Computed values

monoclinic HfO2(-111) hydroxylated to 2.3 bridged and 2.3 terminal OH groups/nm², surface Hf atom (bonded to 6 O, and to Cl of the adsorbate; 1.9 Å below the adsorbate-free surface's top heavy atom; one of 3 alike) beside reacted GeCl4 (split into Cl3Ge (on Hf and O) and Cl (on Hf)), coverage 0.76 per nm² by PBEsol ΔSCF on r2SCAN+rVV10 geometries (remark: its lab check passed, but had no case like this; its calibration, in a metal, may not carry over; other products may be lower; less sure for a transition metal in a compound) => Hf 4f7/2 core-level binding energy (CLBE, from the surface's pre-adsorption vacuum level, aligned to one measured peak) 21.04 eV